First-principles data

Q: What does DFT-PBEsol give for HfMo2TiO8 (space group P2/m)?
A: The magnetic moment is 0.3 μ_B/atom.